a free-standing (-111) film of 5 cation layers cut from monoclinic (P21/c) ZrO2, with 5 H2O taken up on each face per 44 Å² cell by LDA on r²SCAN+rVV10 geometries (remark: not checked against measurements) => E_rel w.r.t. monoclinic P21/c bulk and H2O(g) at 0 K -349.9 meV per cation
AlN (wurtzite), Mg content 37.5% and Mo content 12.5% of cation sites, stress-free, one quasi-random Al24Mg18Mo6N48 cell by DFT-HSE06 (remark: an electronic state is unsure) => static dielectric tensor component ε11 = ε22 at constant strain (3 ∥ c) 10.57, static dielectric constant along c at fixed strain 16.28
Nb3I8 (R-3m) by RPBE//rev-vdW-DF2 (remark: not checked against measurements; open d shells are described poorly without a U) => formation energy per atom (from solid Nb and I₂ gas) -0.49 eV per atom
Si substituting for Ru at the coincidence interface of RuAl(110) with Si-terminated 3C-SiC(111), one solute atom per 1.64 nm², matched at 13:20 surface cells, rotated by 16.1°, SiC strained by 0.8% and -1.3% by RPBE (remark: the same calculation in r2SCAN missed its lab check; an idealized interface, with no sites tried inside the SiC; includes a transfer of charge that parted faces wouldn't have) => ΔW_sep per solute atom (Rice-Wang), solute on the SiC fracture surface, negative for embrittlement -0.40 eV
acid dissociation [Cr(H2PO4)(H2O)5]²⁺ ⇌ [Cr(HPO4)(H2O)5]⁺ + H⁺ in water, ligand, in any protonation state: phosphate by LC-ωPBE-D3(BJ)/SMD//B3LYP-D4 with no outer waters and a literature proton hydration energy (remark: the same calculation in ωB97M-V/SMD missed its lab check; the method's mean absolute error on like measurements is 4.1 log units) => acid ionization constant (pK_a) at 25 °C -1.2
V_O in a-In-Ga-Zn-O (In:Ga:Zn = 1:1:2) by HISS (remark: a learned potential made the glass; not checked against measurements; in r2SCAN it would probably ionise first at most sites; a larger cell would probably lower r2SCAN's barrier at most sites) => SD over sites of the lowest one-hop vacancy diffusion barrier, charge state 0 0.80 eV
amorphous SiO2 with 4.1 OH per nm², reaction O-H* + SiMe3(OEt) → O-SiMe2(OEt)* + CH4 (first ligand exchange), 1.45 nm² cell by rev-vdW-DF2//r²SCAN+rVV10 (remark: not checked against measurements; one patch of a glass that a learned potential made) => E_ads before reaction (negative = bound) -1.04 eV, ΔE_rxn from the separated reactants to the separated products -1.59 eV, reaction energy at the most stable site found, from separated reactants to separated products -2.09 eV, reaction energy excluding product desorption (separated reactants to adsorbed products) -1.70 eV, desorption energy of the gas-phase product 0.12 eV
fivefold site of GaF3(01-12), reaction Ga(NMe2)* + F* + Ga(NMe2)3(g) → Ga(NMe2)2* + GaF(NMe2)2(g) at a top Ga atom (originally bonded to 5 F), 2.01 nm² cell by rev-vdW-DF2//r²SCAN+rVV10 (remark: not checked against measurements; a state may be metastable; a structure isn't fully relaxed; its electronic state is in doubt) => ligand-uptake reaction energy -1.44 eV
melt-quenched amorphous InGaZnO4 (quench rate 270 K/ps), Zn atom (bonded to 4 O; 3.45 Å from the defect) at an O vacancy (charge 0; the missing O was bonded to 1 In, 1 Ga and 1 Zn; nearest metals Ga at 1.6 Å, In at 2.4 Å, Zn at 2.5 Å, Zn at 2.8 Å and In at 3.0 Å) by DFT-r2SCAN (remark: such values missed their lab check; a learned potential made the glass; it may ionize in a larger cell; the sign means little, as η is near 1) => QCC C_Q for Zn-67 26.3 MHz, electric-field-gradient (EFG) asymmetry η 0.99
splitting of chemisorbed SiClF3 into adsorbed SiF3 and a chlorine adatom on Si-terminated WSi2(112) with the tetragonal structure by harmonic transition-state theory on RPBE//rev-vdW-DF2 (remark: the reactant is unbound in this method, so this means little) => lg(k_fwd/s⁻¹) at 200 °C 4.7, lg(k_fwd/s⁻¹) at 300 °C 6.0, lg(k_fwd/s⁻¹) at 400 °C 6.9
gas-phase protolysis Rh(acac)(cod) + N2H4 → Rh(NH2NH)(cod) + Hacac, Hacac: acetylacetone (enol), acac: acetylacetonate, cod: 1,5-cyclooctadiene by ωB97X-D3(BJ) => 298 K reaction entropy at 1 bar 25.6 J/(mol K), ΔZPE of reaction -2.3 kJ mol⁻¹
amorphous In-Zn-O with In:Zn = 1:1, O atom (bonded to 3 In and 1 Zn; 3.77 Å from the defect) at interstitial H (charge -1; as a hydroxyl; nearest metals Zn at 2.3 Å, In at 2.5 Å, In at 2.6 Å, In at 2.8 Å and In at 2.8 Å) by LAK on r²SCAN geometries (remark: such values missed their lab check; a learned potential made the glass; metals trap two of the electrons, and in HSE06 such forms are almost never as stable as charge +1; includes a lasting rearrangement of the glass; the sign means little, as η is near 1) => nuclear quadrupole coupling constant C_Q of ¹⁷O 1.26 MHz